* Pd4B (C2/c): RPBE (remark: on (100)) double layer's capacitance in RPBE 16.7 μF/cm², potential of zero charge in RPBE 0.02 V